DFT results

Within r2SCAN on r2SCAN+rVV10 geometries, a C atom (in C5H7O; bonded to H and 2 C) of reacted acetylacetone (enol) (split into C5H7O (on Ta) and OH (on Ta)) on clean cubic TaN(100) in a distorted geometry (at a coverage of 0.65/nm²) (remark: the thin slab distorts; the surface is metastable, as it has a lower form; other products may be lower) is found to have a Q_Bader of C (ground state) of -0.04 e, an atoms-in-molecules (AIM) charge on C with the core vacancy present and its charge counted of -1.24 e and an extra electrons in the adsorbate's Bader volumes with the core hole relative to the ground state (overestimate of charge transfer) of 0.88.
The band of the Si-H stretch of SiH bonded to three C (one mode per cell) at the reacting site before the step SiH2(g) + H* → SiH3* (at a surface Si atom at a step's edge; with very narrow terraces) on H-passivated 4H-SiC(000-1) with single-bilayer steps (cell area 2.6 nm²) was studied in PBEsol, where its mean length of the bonds involved in the stretch equals 1.512 Å.